DFT results

Within transition-state theory on r2SCAN+rVV10, the reaction O-H* + TaCl5 → O-TaCl4* + HCl on methylated amorphous SiO2 with 2.8 × 10¹⁴ Si-CH3/cm² and 1.4 × 10¹⁴ OH/cm² (SiOCH model) (in-plane cell area 1.45 nm², pressure of the gas 10 Pa) (remark: this method missed its lab check on sticking probabilities; one patch of a glass that a learned potential made; the slab may have a lower form) is found to have a Arrhenius activation energy of the reaction from the adsorbed state (250 °C) of 0.50 eV, a log10 of the prefactor of the reaction from the adsorbed state in s⁻¹ (250 °C) of 12.7, a log10 of the rate constant of the reaction from the adsorbed state in s⁻¹ (250 °C) of 7.9, a log10 of the reverse rate constant in s⁻¹ (250 °C) of 9.7 and a log10 of the reaction probability per collision (250 °C) of -1.3. The reaction Mo(cht)(CO)3 → C10H7MoO3* + H* (by C-H scission; Mo(cht)(CO)3 = tricarbonyl(cycloheptatriene)molybdenum) at a full inhibitor layer of (dimethylamino)trimethylsilane (bound by SiMe3(NMe2) → SiC5H14N* + ½ H2; 2.0 per nm²) on bare W(110) surface (in-plane cell area 1.48 nm², pressure of the gas 10 Pa) was studied in transition-state theory on r2SCAN+rVV10 (remark: not checked against measurements; the inhibitors move aside, over an unknown barrier; with estimated vibrations), where its Arrhenius activation energy of the reaction from the adsorbed state (250 °C) equals 1.07 eV, its log10 of the prefactor of the reaction from the adsorbed state in s⁻¹ (250 °C) equals 9.4, its log10 of the rate constant of the reaction from the adsorbed state in s⁻¹ (250 °C) equals -0.9, its log10 of the reverse rate constant in s⁻¹ (250 °C) equals 3.7 and its log10 of the reaction probability per collision (250 °C) equals -13.7. Within transition-state theory on ωB97M-V//r2SCAN+rVV10, the reaction O-H* + Hf(OtBu)4 → O-Hf(OtBu)3* + tBuOH (Hf(OtBu)4 = tetrakis(tert-butoxo)hafnium) at a full inhibitor layer of aniline (bound by aniline + OH* → C6H6N* + H2O; 4.2 per nm²) on amorphous HfO2 with 6.7 OH per nm² (1.19 nm² cell, gas at 10 Pa) (remark: not checked against measurements; a surface atom is drawn up, over an unknown barrier; an unconfirmed saddle; crowded by its periodic images; one patch of a glass that a learned potential made; with estimated vibrations) is found to have a Arrhenius activation energy of the reaction from the adsorbed state (250 °C) of 2.26 eV and a log10 of the rate constant of the reaction from the adsorbed state in s⁻¹ (250 °C) of -13.0. Within transition-state theory on rev-vdW-DF2//r2SCAN+rVV10, the reaction [C4H10O3P]* + HfCp(NMe2)3 → NMe2* + [C4H10O3P]Hf(C5H5)(NMe2)2* (HfCp(NMe2)3 = (cyclopentadienyl)tris(dimethylamido)hafnium) at a full inhibitor layer of butylphosphonic acid (bound by BuPO3H2 → PC4H10O3* + ½ H2; 5.4 per nm²) on bare Cu(111) surface (in-plane cell area 1.48 nm², pressure of the gas 10 Pa) (remark: not checked against measurements; a higher saddle may lie on the way; a surface atom is drawn up, over an unknown barrier; an inhibitor lifts off the surface, over an unknown barrier; from a constrained structure, not a true saddle; the true top may be higher; with estimated vibrations) is found to have a Arrhenius activation energy of the reaction from the adsorbed state (250 °C) of 0.62 eV, a log10 of the rate constant of the reaction from the adsorbed state in s⁻¹ (250 °C) of 6.8 and a log10 of the forward rate per site in s⁻¹, ignoring the reverse reaction (250 °C) of -4.6. Within transition-state theory on r2SCAN+rVV10, the reaction O-H* + HfCl4 → O-HfCl3* + HCl at a full inhibitor layer of (dimethylamino)trimethylsilane (bound by SiMe3(NMe2) + H* → SiC3H9* + C2H7N; 3.4 per nm²), less one molecule per cell, on amorphous TiO2 with 4.1 OH per nm² (1.46 nm² cell, gas at 10 Pa) (remark: not checked against measurements; one patch of a glass that a learned potential made; with estimated vibrations) is found to have a Arrhenius activation energy of the reaction from the adsorbed state (250 °C) of 0.94 eV, a log10 of the prefactor of the reaction from the adsorbed state in s⁻¹ (250 °C) of 13.1, a log10 of the rate constant of the reaction from the adsorbed state in s⁻¹ (250 °C) of 4.1, a log10 of the reverse rate constant in s⁻¹ (250 °C) of 10.3 and a log10 of the reaction probability per collision (250 °C) of 0.0. Within transition-state theory on HSE06-D3(BJ)//r2SCAN+rVV10, the reaction [C2H3O2]* + Hf(MeCp)2Me2 → Me* + [C2H3O2]Hf(MeCp)2Me (Hf(MeCp)2Me2 = dimethylbis(methylcyclopentadienyl)hafnium) at a full inhibitor layer of acetic acid (bound by AcOH + NH2* → C2H3O2* + NH3; 4.3 per nm²) on amorphous Si3N4 with 4.3 NH2 and 4.3 NH per nm² (1.16 nm² cell, gas at 10 Pa) (remark: not checked against measurements; an unconfirmed saddle; its edge-sharing tetrahedra may be unusually reactive; one patch of a glass that a learned potential made; the slab has a lower form; with estimated vibrations) is found to have a Arrhenius activation energy of the reaction from the adsorbed state (250 °C) of 2.59 eV, a log10 of the rate constant of the reaction from the adsorbed state in s⁻¹ (250 °C) of -13.6, a log10 of the reverse rate constant in s⁻¹ (250 °C) of -18.3 and a log10 of the reaction probability per collision (250 °C) of -23.6. The reaction Cl* + SiMe3(NMe2) → NMe2* + SiMe3Cl (SiMe3(NMe2) = (dimethylamino)trimethylsilane) on Si(100)-(2×1), with one Cl on each dimer atom (1.18 nm² cell, gas at 10 Pa) was studied in transition-state theory on rev-vdW-DF2//r2SCAN+rVV10 (remark: this method missed its lab check on sticking probabilities; a higher saddle may lie on the way), where its Arrhenius activation energy of the reaction from the adsorbed state (250 °C) equals 1.88 eV, its log10 of the rate constant of the reaction from the adsorbed state in s⁻¹ (250 °C) equals -9.3, its log10 of the reverse rate constant in s⁻¹ (250 °C) equals -9.3 and its log10 of the reaction probability per collision (250 °C) equals -23.0. Within transition-state theory on rev-vdW-DF2//r2SCAN+rVV10, the reaction Mo(NtBu)2(NMe2)2 → Mo(NtBu)2(NMe2)* + NMe2* (Mo(NtBu)2(NMe2)2 = bis(tert-butylimido)bis(dimethylamido)molybdenum) at a full inhibitor layer of butylphosphonic acid (bound by BuPO3H2 → PC4H10O3* + ½ H2; 5.9 per nm²) on bare Mo(110) surface (in-plane cell area 1.54 nm², pressure of the gas 10 Pa) (remark: not checked against measurements; a structure isn't fully relaxed; a surface atom is drawn up, over an unknown barrier; an inhibitor lifts off the surface, over an unknown barrier; from a constrained structure, not a true saddle; includes a rearrangement of the surface; its electronic state is in doubt; the inhibitors move aside, over an unknown barrier; with estimated vibrations) is found to have a Arrhenius activation energy of the reaction from the adsorbed state (250 °C) of 4.49 eV, a log10 of the rate constant of the reaction from the adsorbed state in s⁻¹ (250 °C) of -34.8 and a log10 of the reaction probability per collision (250 °C) of -50.6. Within transition-state theory on rev-vdW-DF2//r2SCAN+rVV10, the reaction Ru(tmm)(CO)3 → C7H5O3Ru* + H* (by C-H scission; Ru(tmm)(CO)3 = tricarbonyl(trimethylenemethane)ruthenium) at a full inhibitor layer of trimethylamine (bound by NMe3 → C3H8N* + ½ H2; 3.2 per nm²), less one molecule per cell, on bare Ru(0001) (1.57 nm² cell, gas at 10 Pa) (remark: not checked against measurements; from a constrained structure, not a true saddle; other bonds change too; the rate leaves out the wait in a deeper state, so may be far too fast; the top may be a constrained point on the way into the layer; with estimated vibrations) is found to have a Arrhenius activation energy of the reaction from the adsorbed state (250 °C) of 0.35 eV, a log10 of the rate constant of the reaction from the adsorbed state in s⁻¹ (250 °C) of 9.5, a log10 of the reverse rate constant in s⁻¹ (250 °C) of -15.6 and a log10 of the reaction probability per collision (250 °C) of -2.9. The reaction Ru(EtCp)2 → Ru(EtCp)* + EtCp* (Ru(EtCp)2 = bis(ethylcyclopentadienyl)ruthenium) on bare Co(0001) surface (in-plane cell area 0.84 nm², pressure of the gas 10 Pa) was studied in transition-state theory on r2SCAN+rVV10 (remark: this method missed its lab check on sticking probabilities; a higher saddle may lie on the way; a lower, reacted state exists; crowded by its periodic images), where its Arrhenius activation energy of the reaction from the adsorbed state (250 °C) equals 0.63 eV, its log10 of the prefactor of the reaction from the adsorbed state in s⁻¹ (250 °C) equals 12.4, its log10 of the rate constant of the reaction from the adsorbed state in s⁻¹ (250 °C) equals 6.3, its log10 of the reverse rate constant in s⁻¹ (250 °C) equals -2.0 and its log10 of the forward rate per site in s⁻¹, ignoring the reverse reaction (250 °C) equals 4.1. The reaction O-H* + MoO2Cl2 → O-MoO2Cl* + HCl at a full inhibitor layer of benzotriazole (bound by benzotriazole + OH* → C6H4N3* + H2O; 3.6 per nm²), less one molecule per cell, on amorphous Al2O3 with 7.2 OH/nm² (in-plane cell area 1.11 nm², pressure of the gas 10 Pa) was studied in transition-state theory on optB88-vdW//r2SCAN+rVV10 (remark: not checked against measurements; one patch of a glass that a learned potential made; the slab has a lower form; with estimated vibrations), where its Arrhenius activation energy of the reaction from the adsorbed state (400 °C) equals 0.97 eV, its log10 of the rate constant of the reaction from the adsorbed state in s⁻¹ (400 °C) equals 6.0, its log10 of the reverse rate constant in s⁻¹ (400 °C) equals 11.2 and its log10 of the reaction probability per collision (400 °C) equals -2.5. The reaction O-H* + HfCl4 → O-HfCl3* + HCl at a full inhibitor layer of butanethiol (bound by BuSH + OH* → C4H9S* + H2O; 3.1 per nm²), less one molecule per cell, on amorphous Ta2O5 with 4.7 OH/nm² (in-plane cell area 1.27 nm², pressure of the gas 10 Pa) was studied in transition-state theory on optB88-vdW//r2SCAN+rVV10 (remark: not checked against measurements; an unconfirmed saddle; one patch of a glass that a learned potential made; the slab has a lower form; with estimated vibrations), where its Arrhenius activation energy of the reaction from the adsorbed state (250 °C) equals 0.73 eV, its log10 of the rate constant of the reaction from the adsorbed state in s⁻¹ (250 °C) equals 6.1, its log10 of the reverse rate constant in s⁻¹ (250 °C) equals 12.5 and its log10 of the reaction probability per collision (250 °C) equals 0.0.